{"formula": "rock-salt magnesium oxide", "xc": "PBE0@PBE", "calculated band-gap energy [eV]": 7.20, "lab value": "band gap 7.6 eV"}
{"formula": "YOI (yttrium oxyiodide)", "sg": "P4/nmm", "xc": "r2SCAN", "calculated smallest valence-to-conduction band gap at the same k-point [eV]": 4.184}
{"formula": "Nb₂WMoS₆Se₂", "case": "free-standing 2D crystal, -0.75% in-plane biaxial strain", "xc": "LDA", "remark": "doubtful", "workfunction [eV]": 6.04}
{"formula": "GaAl₅P₃As₃", "sg": "P3m1", "case": "+2% equibiaxial strain in (0001)", "xc": "r2SCAN", "cell volume per atom [Å^3/atom]": 22.3}
{"formula": "Pb₃SnTi₂O₉", "sg": "Cmmm", "xc": "AM05", "remark": "doubtful", "electron effective mass m* [m₀]": 1.19}
{"formula": "Zn₂NI", "sg": "P3m1", "xc": "PBE+D3(BJ)", "lowest q = 0 optical phonon frequency ν_opt (minus sign if imaginary) [cm⁻¹]": 60.35}
{"formula": "HfZr₂TiO₈", "sg": "Pm", "case": "-1.5% equibiaxial strain in (001)", "xc": "PBE", "electron effective mass m* [m₀]": 1.30}
{"formula": "TiMoSe2", "sg": "P-3m1", "xc": "PBEsol", "DOS near E_F (about ±0.2 eV) [states/eV per atom]": 0.757, "average Fermi velocity [10⁵ m/s]": 3.582}
{"formula": "Ge₄S₂SeTe", "sg": "Pm", "case": "+2% equibiaxial strain in (001)", "xc": "GLLB-SC", "calculated smallest valence-to-conduction band gap at the same k-point [eV]": 1.423}
{"formula": "Fe3SeTe2", "sg": "P4mm", "case": "-3% uniaxial strain along [100]", "xc": "PBE+D3(BJ)", "cell volume per atom [Å^3/atom]": 19.2}
{"formula": "CoCdB₂", "sg": "Amm2", "xc": "PBEsol", "lattice constant a [Å]": 2.942, "cell length b [Å]": 2.729, "cell parameter along the c axis [Å]": 10.66, "ρ [g/cc]": 7.488, "average distance from each atom to its closest neighbor [Å]": 2.014, "distance from cadmium to the closest atom in its first coordination shell [Å]": 2.660}
{"formula": "Li2PbO3", "sg": "Cmc21", "xc": "PBEsol", "ρ [g/cc]": 5.967, "average distance from each atom to its closest neighbor [Å]": 1.971, "lattice constant a [Å]": 10.25, "cell length b [Å]": 5.632, "cell parameter along the c axis [Å]": 5.189, "average nearest-neighbor distance at the 4-coordinate Pb site [Å]": 2.094}
{"formula": "ordered Na₀.₅Li₀.₅S", "sg": "P6₃/mmc", "xc": "LDA", "cell volume per atom [Å^3/atom]": 17.9}
{"formula": "ordered Mg₀.₅Cd₀.₅Se", "sg": "P3m1", "case": "cell parameters taken from MgCdS₂", "xc": "PBE0@PBE", "calculated band-gap energy [eV]": 3.40}
{"formula": "LaAuAl3", "sg": "I4mm", "case": "on the lattice of LaCuAl3", "xc": "PBEsol", "DOS near E_F (about ±0.2 eV) [states/eV per atom]": 0.252}
{"formula": "YRe2SiC", "sg": "Cmcm", "case": "+1.5% uniaxial strain along [001]", "xc": "revTPSS", "DOS near E_F (about ±0.2 eV) [states/eV per atom]": 0.472}
{"formula": "ScLuAl₂O₆", "sg": "I4̄2m", "xc": "PBE", "ΔH_f [eV/atom]": -3.14}
{"formula": "HfZrSiGe", "sg": "Pm", "case": "+1% equibiaxial strain in (001)", "xc": "r2SCAN", "lattice constant a [Å]": 5.373, "cell length b [Å]": 3.821, "cell parameter along the c axis [Å]": 7.498, "ρ [g/cc]": 8.552, "average distance from each atom to its closest neighbor [Å]": 2.631, "distance from zirconium to the closest atom in its first coordination shell [Å]": 2.723}
{"formula": "Ag₄AsF", "sg": "R3̄m", "case": "5 GPa", "xc": "PBEsol", "cell volume per atom [Å^3/atom]": 15.9}
{"formula": "HfNbO4", "sg": "P-4m2", "case": "at 3 GPa", "xc": "PBE", "volumetric strain [%]": -1.644}
{"formula": "Au₂Cu₂In₃Sn", "sg": "Pmm2", "case": "+2% equibiaxial strain in (010)", "xc": "PBE", "calculated band-gap energy [eV]": 0.00}
{"formula": "InGa₆Sb₇", "sg": "R3m", "case": "uniaxial strain ∥ [112̄0]: -1%", "xc": "PBE", "strain energy [meV/atom]": 0.656, "uniaxial stress (tension positive) [GPa]": -0.665}
{"formula": "ScAlBN₃", "sg": "P3m1", "xc": "PBE", "remark": "doubtful", "electron effective mass m* [m₀]": 3.16}
{"formula": "NiAgIn3", "sg": "P3m1", "xc": "PW91", "DOS near E_F (about ±0.2 eV) [states/eV per atom]": 0.287}
{"formula": "Ti₃N₂P₂", "sg": "P2₁/m", "xc": "PBEsol", "lowest q = 0 optical phonon frequency ν_opt (minus sign if imaginary) [cm⁻¹]": -143.4}
{"formula": "HfSi₃O₈", "sg": "P3m1", "xc": "PBEsol", "electron effective mass m* [m₀]": 0.66}
{"formula": "AlB₃N₂P₂", "sg": "R3m", "xc": "BLYP", "remark": "doubtful: it includes the strain energy of another functional's geometry", "ΔH_f [eV/atom]": -0.63}
{"formula": "SiGe", "sg": "I-4m2", "xc": "PBE", "cell volume per atom [Å^3/atom]": 17.5}
{"formula": "BaSrHfTiO₆", "sg": "Pmmm", "case": "(100) in-plane biaxial strain of +2%, no out-of-plane cell relaxation", "xc": "r2SCAN", "electron effective mass m* [m₀]": 0.76}
{"formula": "MgCd₂Zn₃O₆", "sg": "P3m1", "case": "+1% equibiaxial strain in (0001)", "xc": "PBE+D3(BJ)", "remark": "doubtful: the gap is so narrow that the bands may be inverted", "electron effective mass m* [m₀]": 0.12}
{"formula": "HfNb₂CN₂", "sg": "P3m1", "case": "+1.5% equibiaxial strain in (0001)", "xc": "BLYP", "DOS near E_F (about ±0.2 eV) [states/eV per atom]": 0.476, "strain energy [meV/atom]": 5.839, "mean in-plane stress (negative in compression) [GPa]": 5.602}
{"formula": "GeSc₄Te₇", "sg": "P3̄m1", "case": "-1.6% equibiaxial strain in (0001)", "xc": "rev-vdW-DF2", "remark": "doubtful: the gap is so narrow that the bands may be inverted", "electron effective mass m* [m₀]": 0.53}